PBEsol run on α-cristobalite SiO2(101) with 4.9 single silanols per nm², band of the twist of CH2 bonded to C and N (2 modes per cell) at the reacting site after the step O-H* + SiMe3(NEt2) → O-SiMe2(NEt2)* + CH4, 1.6 nm² cell (remark: not checked against measurements; the product may have lower forms; rough, from few k-points) finished: infrared band strength per cell, summed over the two in-plane axes = 14 km/mol